{"compound": "InGaZnO₄ in the amorphous phase", "system": "O atom (bonded to 3 In and 1 Ga; to 2 In and 1 Ga without the defect; 3.35 Å from the defect) at interstitial H (charge -1; as a hydroxyl; nearest metals Zn at 2.3 Å, Ga at 2.5 Å, Zn at 2.8 Å, Ga at 2.9 Å and Ga at 3.2 Å)", "method": "HSE06 on r²SCAN geometries", "remark": "such values missed their lab check; a learned potential made the glass; it may ionize in a larger cell; metals trap two of the electrons, and in HSE06 such forms are almost never as stable as charge +1; includes a lasting rearrangement of the glass", "C_Q(¹⁷O) [MHz]": 4.50}